formula; space group; functional; remark; result
RhB; P6₃/mmc; DFT-r2SCAN; -; N(EF) 0.13 per eV per atom
K₂CoPt₂S₄; C2/m; DFT-r2SCAN; -; "potassium electric field gradient (Vzz) -1.54 ×10²¹ V/m²; EFG asymmetry (K) 0.81; absolute value of eQV_zz/h at the potassium nucleus 2.24 MHz; frequency of the uppermost K NQR line 1.24 MHz; cobalt electric field gradient (Vzz) 10.2 ×10²¹ V/m²; EFG asymmetry (Co) 0.55"
Na₂Tl₃PuO₆; C2/m; r2SCAN+U; -; net magnetization 0.0 Bohr magnetons per atom
Rb₂ErPuTe₄; P2/m; r2SCAN+rVV10; -; μ_net without 4f moments 0.00 μB per formula unit
CuGaAl₄; C2/m; DFT-r2SCAN; -; formation enthalpy 0.0 eV per atom
Sc₄Sb₃Te; Cmmm; r2SCAN+rVV10; -; "G 44.1 GPa; Young's modulus 110 GPa; Poisson coefficient 0.25; crystallographic density Dx 5.56 g/cm³; bulk modulus B 72.3 GPa; universal elastic anisotropy (AU) 0.93"
Np₂Pu₃NbN₆; C2/m; DFT-r2SCAN; -; formation enthalpy -1.6 eV per atom
K₂BrClF₈; Immm; DFT-r2SCAN; -; "average Bader volume of K 20.1 Å³; average Bader volume of Br 18.8 Å³; average Bader volume of Cl 12.5 Å³; average Bader volume of F 14.8 Å³"
Y₃C; Immm; r2SCAN+rVV10; -; "elastic stiffness constant C11 136 GPa; elastic stiffness constant C12 28.9 GPa; elastic stiffness constant C13 18.5 GPa; elastic stiffness constant C22 145 GPa; elastic stiffness constant C23 30.0 GPa; elastic stiffness constant C33 101 GPa"
Ca₂AlWO₆; P2₁/c; r2SCAN+U; -; "mh* (2° from c*) 3.3 mₑ; hole effective mass along b 6.4 mₑ; effective mass of holes at 2° to the a-axis 12 mₑ"
Nb₂RuPdSn₂; I4̄2d; DFT-r2SCAN; -; electron band mass 0.70 mₑ
BaZnCoF₆; C2/c; DFT-HSE06; -; theoretical direct gap Eg^dir 5.11 eV
Mg4Co2In5; P2/m; DFT-r2SCAN; -; "Co–Co nearest-neighbor distance 2.29 Å; first-neighbor distance r(Mg–Co) 2.66 Å; first-neighbor distance r(Co–In) 2.79 Å; In–In nearest-neighbor distance 3.06 Å"
Pd₃Si; C2/m; DFT-r2SCAN; -; "average Bader volume of Pd 15.9 Å³; average Bader volume of Si 10.2 Å³"
C14 NbCr₂; -; DFT-r2SCAN; -; net magnetization 0.0 Bohr magnetons per atom
SrPtSn; P6̄2m; DFT-r2SCAN; -; "unscreened Drude plasma energy 3.69 eV; minimum unscreened plasma energy over polarizations 3.12 eV; lowest plasmon energy ħω_pl 12.81 eV; plasmonic quality factor −ε1/ε2 at 633 nm 0.09; absorptance averaged over the solar spectrum in the opaque limit 47 %; visible light transmittance of a 10 nm film 33 %"
MnPd5Sn; P4/mmm; DFT-r2SCAN; -; "ε′(633 nm) -2.5; imaginary part of the dielectric function at 633 nm 24"
MnPtTe4; C2/m; r2SCAN+rVV10; -; "average Bader volume of Mn 12.8 Å³; average Bader volume of Pt 20.8 Å³; average Bader volume of Te 30.2 Å³"
Rb2Cd2(SO4)3; P213; DFT-r2SCAN; -; "electron DOS effective mass 0.52 mₑ; effective density of states in the conduction band at 300 K 9.5e+18 cm^-3; splitting between the lowest and second-lowest conduction bands 1.07 eV; hole effective mass 26 mₑ; density of states effective mass of holes 20 mₑ; valence band effective density of states Nv at 300 K 2.2e+21 cm^-3"
NaIn₂F₇; Cmmm; DFT-r2SCAN; -; "electron DOS effective mass 0.48 mₑ; effective density of states in the conduction band at 300 K 8.5e+18 cm^-3; splitting between the lowest and second-lowest conduction bands 3.21 eV; hole effective mass 5.2 mₑ; density of states effective mass of holes 18 mₑ; valence band effective density of states Nv at 300 K 2e+21 cm^-3"
SrCaF₅; P4/mmm; DFT-HSE06; -; theoretical direct gap Eg^dir 1.02 eV
K₂TlDyI₆; R3; r2SCAN+rVV10; 4f levels left out; "ΔE_hull 39 meV per atom; crystallographic density Dx 4.41 g/cm³; heat of formation with spin-orbit effects included -1.410 eV per atom"
Ca3Ni6Cu2Al; R-3m; DFT-r2SCAN; -; N(EF) 0.55 per eV per atom
Cs₃PdS₂; R3̄c; r2SCAN+rVV10; -; formation enthalpy -1.0 eV per atom